DFT results

DFT-PBEsol gives orthorhombic NbAuAg (space group Cmme) a volume of 17 Å³/atom. r2SCAN+D3(BJ) gives trigonal SnPtS₂Se₂ (space group P3̄m1) (-2% equibiaxial strain in (0001)) a volume of 22 Å³/atom. DFT (r2SCAN) gives rock-salt barium oxide (space group Fm3̄m) a volume of 21 Å³/atom. DFT-PBEsol predicts that B2 PdAl has a volume of 14 Å³/atom.